Computed values

SnTaVS6 [Cm], sheet, 2 layers by LDA -> density of states within about 0.2 eV of the Fermi level 0.495 states/eV per atom, spin polarisation near the Fermi level 47.05 %, largest spin moment on one atom 1.274 μB
tetragonal Ba1 Co1 Si1 [P4/nmm, #129], (100) surface, t_film = 9.7 Å by r2SCAN+rVV10 -> density of states within about 0.2 eV of the Fermi level 0.635 states/eV per atom, spin polarisation near the Fermi level 4.12 %, largest spin moment on one atom 0.081 μB